With PBEsol+SOC, we obtain for intermetallic AgIr2CuAl4 [#99] a DOS near EF (about ±0.2 eV) of 0.271 states/eV per atom.
Calculations on Sn3Si6C [#44] (at p = 4 GPa) with HSE06 yield a DOS near EF (about ±0.2 eV) of 0.087 states/eV per atom.
With HSE06, we obtain for intermetallic Co2NiAl3 [#12] (-1.5% equibiaxial strain in (001)) a DOS near EF (about ±0.2 eV) of 0.218 states/eV per atom, a strain energy per atom of 4.694 meV/atom and an average in-plane normal stress (+ tensile, − compressive) of -4.426 GPa.
Calculations on Ni5SiAs [P4/mmm] with LDA yield a DOS near EF (about ±0.2 eV) of 0.532 states/eV per atom.